the reaction CHNH* → CNH* + H* on Si-terminated ZrSi2(021) (axes c < a < b)
functional: rev-vdW-DF2
remark: not checked against measurements
Δ_rE for separately adsorbed species: 0.26 eV